Computed values

WS2, neutral S vacancy in a sheet, 36-atom cell by DFT (PBE) => conduction band minimum below the vacuum level 4.37 eV
ScVSi4 (F222) by MACE-MPA-0 (machine-learned potential) (remark: without LO-TO splitting) => highest phonon wavenumber at q = 0 (without LO–TO splitting) 409 1/cm
Zn₂PBr (P3m1, no. 156), two-dimensional (2D) nanosheet, N = 4 layers by r²SCAN+D3(BJ) (remark: doubtful: the gap is so narrow that the bands may be crossed or inverted) => calculated band gap Eg 0.04 eV
AgScP₂S₆ (P3̄1c, no. 163), hafnium replacing scandium (Hf(Sc)), on 1 of 4 sublattice sites by r²SCAN+D3(BJ) => ΔE_sub 1.86 eV
half-Heusler PbAuY(110) surface, film thickness 4.8 Å by r2SCAN meta-GGA => conduction band minimum below the vacuum level 3.41 eV
wurtzite HgSe(112̄0) surface, film thickness 8.7 Å by DFT (PBEsol) => IP 5.43 eV; vs expt.: HgSe (F-43m): ionisation energy 5.8 eV (photoelectric threshold)
dhcp Pd(101̄0) surface (P6₃/mmc, no. 194), film thickness 9.5 Å by DFT (PBEsol) => WF 5.32 eV; vs expt.: Pd (Fm-3m): work function 5.12 eV (given as chemical potential of solid metal)
ZnTe, thin film exposing the (101̄0) face, approx. thickness 11 Å, Se instead of the outermost Te by PBE+D3 => calculated minimum direct band gap 1.393 eV
t-HfO₂, fluorine replacing oxygen (F(O)), on 1 of 16 sublattice sites by r2SCAN meta-GGA => unit cell dimension a 3.577 Å, unit-cell parameter c 5.145 Å, mean dopant–neighbour distance over the 2 closest atoms 2.123 Å, relative change in volume per atom 0.346 %
Y2C, (11-20) film, about 7 Å thick, with Lu for the outermost Y by DFT (PBE) => WF 2.91 eV
Ta₂O₅ (Pmmn, no. 59) by SevenNet-l3i5 (machine-learned potential) => ΔEf -2.84 eV atom⁻¹; vs expt.: Ta2O5 (phase not stated): formation enthalpy -2047 kJ/mol (298 K)
MoNbS₄ (Cm, no. 8) by DFT (PBE) (remark: doubtful: it includes the strain energy of another functional's geometry) => ΔEf -0.95 eV atom⁻¹
CoMnP(010) surface (Pnma, no. 62), film thickness 5.2 Å by SevenNet-l3i5 (machine-learned potential) => surface formation energy 1.88 J/m^2
Ga₂InPAs₂(100) surface (I4̄m2, no. 119), film thickness 4.0 Å by DFT (PBEsol) => conduction band minimum below the vacuum level 3.87 eV
ZrTiSi2 (P21/m) by revPBE => density of electronic states g(E) within roughly 0.4 eV on either side of the Fermi level 0.358 states/eV per atom
fcc Ag(001) surface, film thickness 12.2 Å by DFT-LDA => WF 4.67 eV; vs expt.: work function 4.64 eV (fcc, single crystal, (001) face)